Q: What does r²SCAN give for Zr3Fe2Cu intermetallic (space group No. 123)?
A: The net spin moment is 0.00 Bohr magnetons per atom.

Task: estimate the r²SCAN result for Na4AlSbO6 (space group C2).
Answer: Sb NQCC (absolute value) 36.0 MHz and highest ν_NQR(Sb) 10.4 MHz

Task: estimate the r²SCAN result for iron palladium telluride (Fe4Pd15Te) (space group No. 123).
Answer: nearest-neighbour bond length d(Fe–Pd) 2.71 Å, closest Pd–Pd contact distance 2.72 Å and nearest-neighbour bond length d(Pd–Te) 2.76 Å

Task: estimate the HSE06 result for silver bismuth tin sulfide (Ag3Bi3SnS8) (space group No. 166).
Answer: calculated smallest direct gap 1.70 eV, calculated Eg (with SOC) 0.80 eV and calculated direct band gap with SOC 1.45 eV

Q: What does r²SCAN give for lanthanum iron cobalt germanide (LaFeCoGe2) (space group No. 119)?
A: The principal EFG component Vzz at the Co site is -0.30 ×10²¹ V/m², the cobalt electric field gradient (EFG) asymmetry parameter is 0.03, the Co NQCC (absolute value) is 3.03 MHz, the highest ν_NQR(Co) is 0.649 MHz, the principal EFG component Vzz at the Ge site is 10.3 ×10²¹ V/m² and the germanium electric field gradient (EFG) asymmetry parameter is 0.32.

Q: What does r²SCAN give for BaCd2Si3O9 (space group P-1)?
A: The average partial charge on barium by Bader partitioning is 1.66 e, the average partial charge on cadmium by Bader partitioning is 1.40 e, the average partial charge on silicon by Bader partitioning is 3.30 e and the average partial charge on oxygen by Bader partitioning is -1.60 e.

Task: estimate the HSE06 result for Cs2Rb3UO6 (space group C2/m).
Answer: calculated smallest direct gap 0.90 eV

Q: What does r²SCAN give for Ba2Pd4InGa3 intermetallic (space group No. 115)?
A: The occupation n_5p per Ba atom is 5.9, the occupied Ba 5p band centre relative to EF is -13.44 eV, the occupation n_4d per Pd atom is 9.4, the occupied Pd 4d band centre relative to EF is -3.12 eV, the occupation n_5s per In atom is 1.3 and the occupied In 5s band centre relative to EF is -5.42 eV.

Task: estimate the r²SCAN result for Ge4Ni4Sc5Si2 (space group No. 71).
Answer: interband imaginary permittivity ε″ at 3 eV 15 and interband imaginary permittivity ε″ at 5 eV 9.2

Task: estimate the r²SCAN result for Pd7Pt2Bi2 intermetallic (space group No. 44).
Answer: average partial charge on palladium by Bader partitioning -0.12 e, average partial charge on platinum by Bader partitioning -0.30 e and average partial charge on bismuth by Bader partitioning 0.71 e

Q: What does HSE06 give for Fe2MnO24P6Ti3 (space group No. 1)?
A: The calculated smallest direct gap is 2.16 eV.

Q: What does r²SCAN give for Ni4Pt4Cu5 (space group I4/m)?
A: The average partial charge on nickel by Bader partitioning is 0.23 e, the average partial charge on platinum by Bader partitioning is -0.56 e and the average partial charge on copper by Bader partitioning is 0.26 e.